Calculated properties

- S–Ga pair (neutral atoms, isolated), lowest-energy electronic solution found, interaction potential in units of the bare nucleus–nucleus Coulomb energy: scalar-relativistic r²SCAN (remark: not checked against measurements) screening function (0.2 Å apart) 0.262, screening function (0.25 Å apart) 0.204, screening function (0.3 Å apart) 0.159, screening function (0.35 Å apart) 0.124, screening function (0.4 Å apart) 0.0998, screening function (0.45 Å apart) 0.0818
- hydroxylated α-Al2O3(0001) termination with 15.3 μ-OH/nm², C atom (bonded to H, O and 2 C; C-O 1.43 Å, C-C 1.52 Å; one of 3 alike) of intact adsorbed Ti(OiPr)4, θ = 0.73 nm⁻²: PBEsol ΔSCF on r²SCAN+rVV10 geometries (remark: its lab check passed, but had no case like this) core-level C 1s binding energy (from the vacuum level of the adsorbate-free surface, calibrated to one measured line) 290.90 eV
- wurtzite AlN, V(N) defect, total magnetization (μB): 0 for q = -1, 1 for q = -2: DD-r²SCAN (remark: the spin is unsure; a lower electronic state was found; such values missed their lab check) emission width at 0 K (hole capture at charge -2) 0.42 eV
- TaN(001)/monoclinic HfO2(001)/TaN(001), Hf atom (bonded to 5 O at 1.94 to 2.17 Å; 2.9 Å into the monoclinic HfO2(001) from the electrode's outer plane) in a stack: PBEsol ΔSCF on r²SCAN geometries (remark: atoms' shifts narrowly missed their lab check; one small model of the interface; the stack has a lower, rebuilt form; a final state screened by an electron from the metal, up to 1 eV under the poorly screened one; the oxide's binding energies are probably too high) difference of the Hf 4f binding energy from that of gaseous HfF4 (the solid's counted from the Fermi level, and the gas's from the vacuum level) -8.70 eV
- amorphous InGaZnO4 (cooled at 3 K/ps), O atom (neighbours In at 2.02 Å (which has 5 O), In at 2.05 Å (5 O), In at 2.17 Å (5 O); 2.24 Å from the defect) at an O vacancy (charge +2; the missing O was bonded to 3 In; nearest metals In at 2.3 Å, In at 2.6 Å, In at 2.7 Å, Ga at 2.8 Å and Ga at 3.1 Å), 1 eV broadening, energy scale calibrated to ZnO's measured peak: r²SCAN with a full core hole (remark: such values missed their lab check; a learned potential made the glass) onset of the O K-edge absorption (where the cross-section reaches 0.25 Mb) 531.17 eV, centroid of the O K-edge absorption (over 528 to 548 eV) 538.27 eV, peak energy of the O K-edge absorption (1st of 3 peaks) 532.8 eV, peak energy of the O K-edge absorption (2nd of 3 peaks) 536.6 eV, peak energy of the O K-edge absorption (3rd of 3 peaks) 538.2 eV
- *SiBrI3 → *SiI3 + *Br on C54-TiSi2(111) (Si-terminated): RPBE//rev-vdW-DF2 (remark: not checked against measurements) reaction energy (each species adsorbed separately) -0.85 eV
- amorphous 1:1:4 indium-gallium-zinc oxide, Zn atom (neighbours O at 1.98, 2.08, 2.09 and 2.16 Å; nearest metal Zn at 2.75 Å; 1.79 Å from the defect) at an O vacancy (charge +1; the missing O was bonded to 2 Ga and 1 Zn; nearest metals Ga at 1.6 Å, Zn at 1.8 Å, Ga at 2.0 Å, Ga at 3.3 Å and Ga at 3.4 Å): LAK on r²SCAN geometries (remark: not checked against measurements; a learned potential made the glass; it may ionize in a larger cell; the isotropic part lacks core polarization; this form is never the stable one in HSE06) isotropic ⁶⁷Zn hyperfine coupling 82.0 MHz, principal ⁶⁷Zn hyperfine value (smallest in size) 74.0 MHz, principal ⁶⁷Zn hyperfine value (middle in size) 79.0 MHz, principal ⁶⁷Zn hyperfine value (largest in size) 91.0 MHz
- Ni(CH3N(CH3)CH2C(CH3)O) adsorbed on Ni-terminated δ-Ni2Si(100) (axes b < a < c): RPBE//rev-vdW-DF2 (remark: the same calculation in rev-vdW-DF2 missed its lab check) formation energy (against Ni(s), CH4(g), H2O(g), NH3(g) and H2(g)) 5.74 eV
- epitaxial Re strained to the in-plane lattice of V(110), 1 ML: r²SCAN+rVV10 (remark: the slab's magnetism may be an artefact) work function 4.86 eV, shortest distance from the first layer to substrate V 2.53 Å, Bader charge per atom of the first layer -0.45 e, magnitude of the top layer's Hirshfeld spin moment per atom 0.00 μB, top layer's d-band centre relative to the Fermi level -0.97 eV
- Zr impurity at the bcc-Mo Σ11(332)[1-10] STGB, on a Mo site at a distance of 3.8 Å from the grain boundary plane, 1 solute atom per 0.93 nm² of boundary: r2SCAN (remark: this method missed its lab check) segregation energy from a substitutional site in bulk Mo (negative if bound) 0.01 eV
- Si(001)-2x1:Cl, reaction PH3(g) + Cl* → PH2* + HCl(g) (exchange with a surface group; the two bonds swap partners) at a surface Ge atom next to Si, lateral cell area of 2.36 nm²: HSE06-D3(BJ)//r²SCAN+rVV10 (remark: not checked against measurements; includes a rearrangement after desorption) overall barrier (largest rise from any state to a later one, desorption included) 0.62 eV
- Ce-substituted InGaZnO4 (R3m, 25% of the In sublattice, 3.1×10²¹ cm⁻³), crystal with Ga and Zn in separate layers, periodic array of neutral dopants, at the undoped r2SCAN lattice, site symmetry 3m: r2SCAN (remark: not checked against measurements) mean nearest-neighbor distance of Ce 2.319 Å, displacement of Ce from the lattice site 0.04 Å, magnetic moment per dopant 0.80 μB, mean nearest-neighbor distance of the replaced atom in the undoped host 2.188 Å
- the gas-phase dissociative electron attachment e⁻ + Si(nPr)Cl2 → SiCl2 + nPr⁻: ωB97M-V//ωB97X-D3(BJ) (remark: not checked against measurements) thermochemical threshold energy at 0 K 1.85 eV
- amorphous Si3N4 film surface with NH2 and NH site densities of 4.3 and 4.3 nm⁻², respectively, dimethylbis(methylcyclopentadienyl)hafnium adsorbed, slab cell with a surface area of 2.33 nm²: r²SCAN+rVV10 (remark: not checked against measurements; one patch of a glass that a learned potential made; the slab has a lower form) molecular adsorption energy (negative if bound) -0.89 eV
- amorphous 5:1:6 indium-gallium-zinc oxide, O atom (bonded to 3 In and 1 Zn; 2.64 Å from the defect) at interstitial H (charge -1; as H on metal; nearest metals In at 1.9 Å, Zn at 1.9 Å, Zn at 2.4 Å, In at 2.5 Å and Ga at 3.2 Å): LAK on r²SCAN geometries (remark: such values missed their lab check; a learned potential made the glass; usually not the lowest form at this charge; the sign means little, as η is near 1) quadrupole coupling C_Q of ¹⁷O -2.47 MHz
- clean silver (111) surface, ordered monolayer of the thiol C12H10S (R-SH → RS* + ½ H2, R = biphenyl-4-yl): optB88-vdW on rev-vdW-DF2 geometries (remark: not checked against measurements; without the metal adatoms that real thiolates bind; a small difference, which magnifies errors) reaction energy per added molecule (on going from 3.47 to 3.97 per nm², negative if favourable) -1.4 eV, reaction energy per added molecule (on going from 3.97 to 4.63 per nm², negative if favourable) -1.4 eV